DFT results

rev-vdW-DF2 gives TaSeS (R-3m, No. 166) a D(E) averaged from about 0.2 eV below to about 0.2 eV above E<sub>F</sub> of 0.547 states/eV per atom. MACE-MPA-0 (machine-learned potential) predicts that In5Ga2ScN8 (P3m1) has a frequency of the lowest Γ-point optical mode (negative values denote imaginary frequencies) of 36.86 cm-1. rVV10 predicts that C<sub>13</sub>H<sub>6</sub>F<sub>4</sub>O<sub>4</sub>Se (P2<sub>1</sub>2<sub>1</sub>2<sub>1</sub>, No. 19) has a B<sub>0</sub> of 14 GPa. MACE-MPA-0 (machine-learned potential) predicts that the Rh-Co-Ni-Zn compound Rh<sub>4</sub>CoNiZn<sub>6</sub> (I4/mmm, No. 139) has a B<sub>0</sub> of 152 GPa. HSE06 hybrid DFT predicts that MnV<sub>2</sub>S<sub>2</sub>Se<sub>2</sub> (C2/m, No. 12) (collinear up-up-down state) has a maximum spin magnetic moment on a single atom of 4.016 μB. HSE06 hybrid DFT gives PtPbO4 (I41md, tetragonal) a volume per atom of 12.2 Å^3/atom. DFT-LDA predicts that RhNi3Cu3Al (R3m) has a D(E) averaged from about 0.2 eV below to about 0.2 eV above E<sub>F</sub> of 0.808 states/eV per atom. r2SCAN meta-GGA predicts that the Rh-Co compound RhCo<sub>2</sub> (Fd-3m, No. 227) has a second-order elastic constant C<sub>44</sub> of 113.2 GPa, a maximum spin magnetic moment on a single atom of 2.105 μB, a Poisson's ratio ν<sub>H</sub> in the Hill approximation of 0.312, a longitudinal sound speed in the polycrystalline material of 5.968 km s⁻¹, a transverse wave speed c<sub>T</sub> in a polycrystalline solid of 3.122 km s⁻¹ and a Debye characteristic temperature from elastic data of 452.2 K. GW (G0W0 from r2SCAN) gives ordered Ge<sub>1.5</sub>Si<sub>1.5</sub>N<sub>4</sub> (R3, No. 146) (ε<sub>biax</sub> = +0.75% in the (0001) plane) a computed smallest direct gap of 4.904 eV. SevenNet-l3i5 (machine-learned potential) gives B2Al4As5P (P3m1) (remark: without LO-TO splitting) a highest optical phonon frequency at Γ of 679 cm-1. DD-r2SCANH gives ordered Mg<sub>2</sub>Sn<sub>0.25</sub>Si<sub>0.75</sub>O<sub>4</sub> (Pm, No. 6) a computed smallest direct gap of 7.237 eV and a median optical transition energy of 15.81 eV. DFT (PBEsol) gives the Au-Ni compound Au<sub>5</sub>Ni<sub>4</sub> (C2/m, No. 12) (with the lattice vectors of Pt<sub>5</sub>Ni<sub>4</sub>) (remark: doubtful) a net magnetic moment μ of 0.08 μB/atom. rMGGAC gives ZrSeTe (I2<sub>1</sub>2<sub>1</sub>2<sub>1</sub>, No. 24) a median optical transition energy of 4.221 eV. DFT-LDA gives the Mn-Fe-Sn compound Mn<sub>2</sub>FeSn (P4/mmm, No. 123) a D(E) averaged from about 0.2 eV below to about 0.2 eV above E<sub>F</sub> of 0.818 states/eV per atom, an average Fermi velocity of 2.299 10⁵ m/s, a near-E<sub>F</sub> spin polarization of 13.54 %, a maximum spin magnetic moment on a single atom of 2.029 μB, a magnetocrystalline anisotropy per atom (positive favours an easy axis over an easy plane) of 0.020 meV atom⁻¹ and a uniaxial magnetocrystalline anisotropy constant K<sub>u</sub> (positive for easy axis) of 0.238 MJ/m³. PET-MAD-S 1.6 (machine-learned potential) gives the Hf-Ti-Cu compound HfTiCu (P4/nmm, No. 129) a Hill-averaged shear modulus G<sub>H</sub> of 57.33 GPa, a VRH-averaged elastic modulus E of 147.2 GPa, a second-order elastic constant C<sub>11</sub> of 176.5 GPa, a second-order elastic constant C<sub>12</sub> of 69.75 GPa, a second-order elastic constant C<sub>13</sub> of 91.49 GPa and a second-order elastic constant C<sub>33</sub> of 161.1 GPa. HSE06+D3(BJ) predicts that Hf<sub>4</sub>SnS<sub>9</sub>Te (P3m1, No. 156) has a D(E) averaged from about 0.4 eV below to about 0.4 eV above E<sub>F</sub> of 0.124 states/eV per atom.